{"formula": "tetragonal K₂MgH₄(001) on top of cubic InP(100), coincidence cell 2", "xc": "r²SCAN+rVV10", "minimum atom–atom distance between film and substrate [Å]": 1.43, "interfacial dipole shift [eV]": -4.43}
{"formula": "BaTiO₃/PbTiO₃, pseudomorphic on BaTiO₃(001)", "xc": "a dielectric-dependent hybrid with spin–orbit coupling", "valence band offset of BaTiO₃ with respect to PbTiO₃ [eV]": -0.905, "calculated band gap of BaTiO₃ [eV]": 3.19, "calculated band gap of PbTiO₃ [eV]": 2.36}
{"formula": "Fm-3m Co(111) on Fm-3m TiN(100)", "xc": "r²SCAN+rVV10", "ideal work of separation [J/m^2]": 2.48, "minimum atom–atom distance between film and substrate [Å]": 2.04, "work function of Co minus that of TiN [eV]": 2.30}
{"formula": "Fm-3m LaS(100) on Cmcm La3TaO7(001)", "xc": "r²SCAN+rVV10", "minimum atom–atom distance between film and substrate [Å]": 2.32, "interfacial dipole shift [eV]": -0.386}
{"formula": "interface between Au(001) and SrO(001)", "xc": "r²SCAN+rVV10", "interfacial distance [Å]": 2.67}
{"formula": "F-43m ZnS(110) on Fd-3m C(110)", "xc": "r²SCAN+rVV10", "minimum atom–atom distance between film and substrate [Å]": 1.82}
{"formula": "bcc W(110) on top of cubic SrTl(110)", "xc": "r²SCAN+rVV10", "ideal work of separation [J/m^2]": 2.29, "minimum atom–atom distance between film and substrate [Å]": 2.87, "work function of W minus that of SrTl [eV]": 1.53}
{"formula": "rhombohedral Cs₂O(101̄4)/α-Ge₃N₄(101̄0)", "xc": "r²SCAN+rVV10 with HSE06 band edges", "valence band offset of Cs₂O with respect to Ge₃N₄ [eV]": 1.29, "conduction band offset of Cs₂O with respect to Ge₃N₄ [eV]": -0.262}
{"formula": "Ba₃MgTaNbO₉", "sg": "P3m1", "xc": "DD-r²SCANH with spin-orbit coupling", "calculated electronic band gap [eV]": 5.4}
{"formula": "NiSi on InGaP2(001)", "xc": "r²SCAN with HSE06 band edges", "remark": "this method failed a lab check: a barrier's change between two contacts on one III–V crystal; this method failed a lab check: a barrier's change between two nitrides or other such compounds on Si or Ge", "n-SBH [eV]": 0.727, "p-SBH [eV]": 1.01}
{"formula": "Fm-3m ZrB12(110) on P-3m1 Ba3MgNb2O9(11-20)", "xc": "r²SCAN+rVV10", "remark": "this method failed a lab check: work of separation", "ideal work of separation [J/m^2]": 2.03}
{"formula": "orthorhombic LaOS(110)/tetragonal LaOF(101)", "xc": "r²SCAN+rVV10 with HSE06 band edges", "valence band offset of LaOS with respect to LaOF [eV]": 2.96, "conduction band offset of LaOS with respect to LaOF [eV]": -0.918}